DFT results

Crystal  Symmetry  System  Method  Remark  Result  experiment
zirconium(IV) oxide(1 0 0) surface  #137  12.7 Å slab  revTPSS  doubtful: it includes the strain energy of another functional's geometry  surface energy 1.34 J/m2  ZrO2 (tetragonal, P42/nmc): mean surface energy = 0.9 J/m² (powder, nanostructure, surface enthalpy, nanocrystalline, area from XRD crystallite size, oxide melt solution calorimetry)
ferroelectric LiNbO3  R3c  neutral Li interstitial, 40-atom cell, from the pure elements  MACE-MPA-0 (machine-learned potential)  -  defect formation energy -2.08 eV  -
AgAlCl4  C2/m  sheet, 4 layers  HSE06@PBE  -  ionization energy 7.67 eV  -
W4S7Se  #156  neutral tungsten vacancy (site 1 of 4), 48-atom cell, chemical potentials of the pure elements  LDA  doubtful: it includes the strain energy of another functional's geometry  defect formation energy 6.58 eV  -
WMoGe2Si2  Cmmm  Sb substituting for Ge, 1 in 12  GGA-PBE  -  substitution energy 1.52 eV  -
Si8C7N  #42  pair in the close arrangement  GGA-PBEsol  -  shortest distance between the two N atoms 3.026 Å  -
vanadium tantalum oxide (VTaO4)  #51  -  GGA-PBEsol  -  density of states within about 0.4 eV of the Fermi level 0.301 states/eV per atom; spin polarisation near the Fermi level 76.47 %; largest spin moment on one atom 1.639 μB  -
zinc-blende SiGe  F-43m  (110) surface, 7.9 Å film, hydrogen-capped  HSEsol  -  calculated band gap 1.83 eV  Si0.5Ge0.5 (alloy, amorphous): optical gap = 1.45 eV (film, hydrogenated a-Si,Ge:H, about 50 at.% Ge, glow discharge, Tauc plot)
potassium magnesium cadmium fluoride (K3Mg2CdF9)  #164  -  r²SCAN  -  energy of formation -3.30 eV/atom  -
Si4CGe3  #8  -  LDA  -  shortest distance between two atoms 1.895 Å  -
magnesium zinc selenide (MgZnSe2)  #156  -  AM05  -  mean electron mass 0.13 m_e  -
magnesium zinc oxide (MgZnO2)  #5  neutral antisite magnesium on the zinc sublattice (site 2 of 3), 36-atom cell, chemical potentials of the pure elements  SevenNet-l3i5 (machine-learned potential)  -  defect formation energy -2.32 eV  -
YCu intermetallic  #221  (1 1 0) face, 12.1 Å slab  GGA-PBEsol  -  work function 3.28 eV  -
indium gallium nitride (InGaN2)  #156  carbon replacing nitrogen (next to 1 Ga and 3 In), at a (0001) biaxial strain of +0.75% (ordered structure's axes), site fraction 1/18  LDA  doubtful: the moment doesn't fit the electron count, so bands are partly filled on this k-mesh  net spin moment of the cell 0.778 μB; largest spin moment on one atom 0.188 μB  -
YInGa2Al2N6  #1  -  GGA-PBEsol  -  static permittivity 11.9  -
nickel(1 1 1) surface  -  12.2 Å slab  GGA-PBE  -  mean distance to the nearest neighbour 2.472 Å; distance between the film's outermost nuclei 10.10 Å; shortest distance between two atoms 2.465 Å  -